rhombohedral Na₄HgSb₂ (R3̄m, no. 166) was studied in r2SCAN+rVV10, where its electron mass (in the ab plane) equals 0.64 m_e and its electron mass (along c) equals 0.53 m_e.

CsGdMnTe3 (Cmcm) was studied in r2SCAN+rVV10, where its energy above hull equals 0.0 meV/atom, its cohesive energy equals 3.99 eV/atom, its density equals 5.51 g/cm³ and its formation energy with spin-orbit coupling equals -1.314 eV/atom.

orthorhombic Ca₂Pd₃ (Immm, no. 71) was studied in r²SCAN, where its absorption of a small sphere in water (400 to 700 nm) equals 18 μm²/μm³ and its absorption of a small sphere in water (700 to 1350 nm) equals 7.2 μm²/μm³.

ZrTiNi4 (F-43m) was studied in r²SCAN, where its permittivity at 633 nm (ε1) equals -14 and its permittivity at 633 nm (ε2) equals 27.

C10H8N4O14SYb2 (C2/c) was studied in r2SCAN+rVV10 shifted to the HSE06 gap, where its onset of direct absorption at 1 per μm equals 3.97 eV, its theoretical onset above band gap equals 0.07 eV, its onset of direct absorption at 10 per μm equals 6.92 eV, its direct absorption at 589 nm equals 0.00 per μm and its efficiency of an ideal solar cell 0.5 μm thick by direct absorption equals 0.0 %.

Within r²SCAN, La2Ni3RhGa4 (P-4m2) is found to have a volume of 17.6 Å³ per atom.

Sc5Sn2Ge2 (Cmce) was studied in r²SCAN, where its nearest neighbours (Sc–Ge) equals 2.74 Å and its nearest neighbours (Sc–Sn) equals 2.92 Å.

Within r2SCAN+rVV10, recoil-free γ-ray resonance absorption by iridium-193 in orthorhombic SrIrSb₂ (Cmcm, no. 63) is found to have an isomer shift against Ir metal (Ir) of -0.11 mm/s.